DFT results

SiO2 α-quartz (0001) with 9.7 geminal Si–OH per nm², following replacement of 6.3 OH per nm² with Cl, one impact of a neutral 25 eV Ar atom, straight down the normal, aimed 1.52 Å off the Cl atom sitting 0.7 Å above the top and 1.33 Å off the O atom sitting 2.2 Å below the top, slab at 0 K, at the point of strongest force on the projectile
functional: r2SCAN molecular dynamics
remark: one trajectory, not a mean
force on the projectile: 17.0 eV/Å
distance from the projectile to the nearest O atom: 1.80 Å
depth of the projectile (below the host's highest atom, negative above it): 0.74 Å
kinetic energy of the projectile: 6.15 eV